{"formula": "pair of neutral K and In atoms in vacuum", "case": "lowest electronic state found, relative to the separated-atom limit", "xc": "scalar-relativistic MP2", "remark": "not checked against measurements", "interatomic potential at 1.3 Å [eV]": 48.42, "interatomic potential at 1.4 Å [eV]": 33.87, "interatomic potential at 1.5 Å [eV]": 23.85, "interatomic potential at 1.6 Å [eV]": 16.92, "interatomic potential at 1.8 Å [eV]": 8.712, "interatomic potential at 2 Å [eV]": 4.542}
{"formula": "gas-phase reaction IrCl(PF3)2 + NH3 → Ir(NH2)(PF3)2 + HCl", "xc": "CCSD(T)//PBE0-D3(BJ)", "remark": "not checked against measurements; the saddle lies below the separated products; the barrier from the reactants' complex may be much higher", "enthalpy of activation, ΔH‡, at T = 298 K for a single step, with separated reactants as the zero of enthalpy [kJ mol⁻¹]": 52.1}
{"formula": "pair of neutral Ar and Ti atoms in vacuum", "case": "lowest electronic state found, relative to the separated-atom limit", "xc": "scalar-relativistic r2SCAN", "remark": "not checked against measurements", "interatomic potential at 0.5 Å [eV]": 860.9, "interatomic potential at 0.6 Å [eV]": 518.2, "interatomic potential at 0.7 Å [eV]": 322.7}
{"formula": "clean, 2×1-reconstructed (001) face of silicon", "case": "band of the bend of SiH bonded to C and two Cl (2 modes per cell) at the reacting site after the step SiH2Cl2(g) → SiHCl2* + H* (at the two atoms of one dimer (bare Si and bare C)), lateral cell size 2.4 nm²", "xc": "r2SCAN+rVV10", "remark": "the product may have lower forms", "lowest harmonic normal-mode frequency within the band [cm-1]": 793, "upper end of the band's harmonic frequency range [cm-1]": 826, "band position in the harmonic approximation with the electric vector perpendicular to the surface [cm-1]": 826, "harmonic wavenumber for an electric field parallel to the surface [cm-1]": 798}
{"formula": "amorphous 1:3:2 indium-gallium-zinc oxide", "case": "hydroxyl's O at interstitial H (charge +1)", "xc": "LAK ΔSCF on r2SCAN geometries", "remark": "a learned potential made the glass", "1σ of the O 1s CLS (N = 21 sites) [eV]": 0.38}
{"formula": "reaction Si2H6* → 2 SiH3* on Si-terminated MnP-type RhSi(011) (axes b < a < c)", "xc": "rev-vdW-DF2", "remark": "not checked against measurements", "reaction energy with each species adsorbed separately [eV]": -1.53}
{"formula": "Rh", "sg": "Fm3̄m", "case": "Rh-site Co impurity at the edge dislocation (b = 1/2⟨110⟩), 1/2⟨110⟩(111) slip system, dislocation line along ⟨112⟩, one defect every 9.3 Å along the dislocation", "xc": "DFT-PBEsol", "dNN(Co) in the bulk [angstrom]": 2.65, "Löwdin charge of Co in the bulk [e]": 0.45, "local magnetic moment of Co in the bulk host (Hirshfeld partitioning) [μ_B]": 1.57}
{"formula": "wurtzite GaN", "sg": "P63mc", "case": "Au on Ga's site, net spin 3 μB at charge +1 and 2 μB at charge 0", "xc": "HISS", "remark": "such values missed their lab check", "lattice relaxation energy in charge state +1, starting from the relaxed structure of charge state 0 [eV]": 0.49, "S (q = +1, from the q = 0 geometry)": 19, "effective vibrational quantum ħΩ at charge +1 along the generalized coordinate Q between charge states +1 and 0 [meV]": 20, "lattice relaxation energy in charge state 0, starting from the relaxed structure of charge state +1 [eV]": 0.45, "S (q = 0, from the q = +1 geometry)": 17, "effective vibrational quantum ħΩ at charge 0 along the generalized coordinate Q between charge states +1 and 0 [meV]": 19}
{"formula": "NH₂- and NH-covered beta-phase Si₃N₄(0001) (6.0 and 6.0 per nm², respectively)", "case": "O atom (bonded to N of the surface) of reacted O3 (split into O2 (on Si) and H2NO (with NH2 from the slab, with no bond to the surface)), adsorbate coverage of 0.67 per nm²", "xc": "r2SCAN+rVV10", "remark": "other products may be lower", "bond length between adsorbate O and surface N [angstrom]": 1.26, "perpendicular height above the outermost heavy atom of the adsorbate-free substrate [angstrom]": 1.6}
{"formula": "amorphous InGaZnO4 of low density (4.75 g/cm³)", "case": "O atom (bonded to 2 In and 1 Ga; to 2 In, 1 Ga and 1 Zn without the defect; 3.52 Å from the defect) at an O vacancy (charge +2; the missing O was bonded to 1 In and 3 Zn; nearest metals In at 2.0 Å, Zn at 2.0 Å, Zn at 2.3 Å, Zn at 3.1 Å and Zn at 3.2 Å)", "xc": "HSE06 on r2SCAN geometries", "remark": "such values missed their lab check; a learned potential made the glass", "¹⁷O quadrupole coupling C_Q (eQV_zz/h) [MHz]": 4.90}
{"formula": "hydroxylated m-ZrO₂(1̄11), bridging OH coverage 4.5 nm⁻²", "case": "tetrakis(dimethylamido)hafnium adsorbed on a full inhibitor layer of trimethoxy(propyl)silane (bound by Si(nPr)(OMe)3 + H* → SiC5H13O2* + CH4O; 2.3 per nm²), less one molecule per cell,, lateral cell area: 1.33 nm²", "xc": "r2SCAN+rVV10", "nearest-neighbor distance from the molecule's N to surface Zr [angstrom]": 2.37, "nearest-neighbor distance from the molecule's Hf to surface O [angstrom]": 2.20, "vertical distance of the precursor's Hf above the undisturbed layer's highest heavy atom [angstrom]": -3.0, "Bader charge of the adsorbate [e]": 0.11}
{"formula": "surface reaction CH₃C(C)CH₃_ads → CH₃C(C)CH₂_ads + H_ads on single-crystal Mo(110)", "xc": "rev-vdW-DF2", "remark": "not checked against measurements", "reaction energy with each species adsorbed separately [eV]": -0.69}
{"formula": "monoclinic (P21/c) ZrO2 with Sr on 6.25% of the cation sites and compensating vacancies on 3.12% of the O sites", "case": "stress-free, one quasi-random Zr30Sr2O62 cell", "xc": "hybrid DFT (HSE06)", "tr(ε^S)/3 (static, relative)": 20.2, "lowest principal static dielectric constant at constant strain": 17.5, "intermediate principal low-frequency dielectric constant at constant strain, ionic plus electronic": 20.5, "largest principal low-frequency dielectric constant, clamped (fixed strain)": 22.6}
{"formula": "ScAl", "sg": "Pm3̄m", "case": "point defect Sc_Al", "xc": "PBEsol + dilute-defect thermodynamics with r2SCAN vibrations", "remark": "not checked against measurements", "base-10 logarithm of the equilibrium number of defects per lattice site at 400 °C in the stoichiometric compound": -6.2, "log10 of the equilibrium defect concentration per lattice site at 400 °C with 0.2 at.% excess Al": -9.7, "log10 of the equilibrium defect concentration per lattice site at 400 °C with 0.2 at.% excess Sc": -2.7}
{"formula": "Zr(NMe2)4 adsorbed on Ir(111), with a quarter layer of O in fcc hollows (2×2)", "case": "coverage 0.98 × 10¹⁴ cm⁻², molecular state", "xc": "rev-vdW-DF2", "closest bonding distance of adsorbate Zr to surface Ir [angstrom]": 2.81}
{"formula": "an intermediate of the gas-phase ligand exchange Al(CH3CH(CH3)O)(CH3)2 + AlH3 → AlH(CH3CH(CH3)O)(CH3) + AlH2(CH3)", "case": "singlet, with both the old and the new bonds", "xc": "ωB97X-D3(BJ)", "distance between the Al and C atoms that become bonded in the reaction [angstrom]": 2.11, "MBO(Al–C) for the bond formed during the reaction": 0.64}
{"formula": "SiC", "sg": "P6₃mc", "case": "C vacancy in the core of the C-core 30° partial of Shockley type on the basal plane, 4H polytype, Burgers vector 1/3⟨1-100⟩, line along ⟨11-20⟩, glide plane (0001), core structure: glide set, with its core atoms paired along the line, one defect per 12.3 Å of line", "xc": "HSE06 on r2SCAN geometries", "remark": "the same calculation in r2SCAN missed its lab check in Si", "Eb to the dislocation (Eb > 0 attractive), EF − E_VBM = 0.46 eV [eV]": 1.87, "Eb to the dislocation (Eb > 0 attractive), EF − E_VBM = 2.39 eV [eV]": 3.55}
{"formula": "B-Ta2O5", "sg": "C2/c", "case": "W on Ta's site", "xc": "DD-RSH-CAM", "remark": "spin-orbit coupling matters here, and is left out; less sure for a partly filled d or f shell; a charge may not be stable", "(2-/3-) level relative to the valence band maximum [eV]": 5.36, "(2-/3-) level's depth below the conduction band minimum [eV]": 0.29}
{"formula": "gas-phase reaction Al(C2H5)2(CH3O) → AlH(C2H5)(CH3O) + C2H4", "xc": "optB88-vdW//PBE0-D3(BJ)", "remark": "the same calculation in ωB97M-V missed its lab check", "ΔrH(298 K) [kJ mol⁻¹]": 109.8}
{"formula": "silanol-terminated α-quartz SiO₂(0001) slab (geminal SiOH: 9.7 nm⁻²)", "case": "C atom (in C12H33HfN4; bonded to 3 H and N; 1.6 Å above the adsorbate-free surface's top heavy atom; one of 2 alike) of reacted Hf(NEtMe)4 (turned into C12H33HfN4 (with H from the slab, on O)), adsorbate coverage of 0.70 per nm²", "xc": "HSE06 ΔSCF on r2SCAN+rVV10 geometries", "remark": "its lab check passed, but had no case like this; other products may be lower", "carbon 1s ionisation energy referred to the adsorbate-free surface's vacuum level after calibration against a single measured line [eV]": 290.17}
{"formula": "gaseous AuMe3(NCMe)", "case": "NCMe: acetonitrile", "xc": "PBE0-D3(BJ)", "r_min(Au–C), centre to ligand [angstrom]": 2.015, "max. Au-C bond length (central atom to ligand) [angstrom]": 2.105, "central-atom-to-ligand Au-N distance [angstrom]": 2.092, "intrinsic atomic orbital charge on the central Au [e]": 1.01, "Q_Bader of the central Au [e]": 0.54}
{"formula": "(100) 180° domain wall in orthorhombic Pca21 Hf₀.₅Zr₀.₅O₂", "case": "with the tetragonal pattern kept and the polar layers shifted by half a cell, cations ordered in planes that alternate along c, at -3% biaxial strain across the polar axis", "xc": "DFT (r2SCAN)", "remark": "not checked against measurements", "domain wall formation energy per unit area [mJ/m²]": 533.6, "energy barrier for collective wall migration by one step (O remains in its cation tetrahedron) [mJ/m²]": 6.4, "polarisation change across the wall, with oxygen remaining in its cation tetrahedron [μC/cm²]": 124.7}
{"formula": "InAl₇N₈", "sg": "Cm", "case": "point defect P_Al, ordered alloy, Wyckoff position 2a, coordinated by 4 N at an average distance of 1.91 Å, chemical potentials referenced to the elemental phases", "xc": "r2SCAN with HSE06 band edges", "remark": "not checked against measurements", "defect formation energy E^f for a mid-gap Fermi level [eV]": 2.96, "thermodynamically stable charge state at EF = E_VBM + Eg/2 [e]": 2}
{"formula": "WOCl₄ on a clean germanium (100) surface, p(2×2) reconstruction with asymmetric (buckled) dimers", "case": "coverage 0.78 per nm², reacted: split into WOCl3 (on Ge) and Cl (on Ge), 1 W-Cl bond opened", "xc": "rev-vdW-DF2//r2SCAN+rVV10", "remark": "the same calculation in r2SCAN+rVV10 missed its lab check; other products may be lower", "reactive adsorption energy E_ads vs. gas-phase adsorbate (more negative = stronger binding) [eV]": -2.02}